α-Al2O3 [R-3c], Ge-Hf pair (GeAl–HfAl), charge -1, spin 1/2, about C3 symmetry, nucleus: Ge with 3 O at 2.01 Å, part of the defect and with the most spin by PBEsol on HSE06 geometries => quadrupole coupling eQVzz/h of ⁷³Ge 124 MHz, net spin on the atom (in its Voronoi cell) 0.415 electrons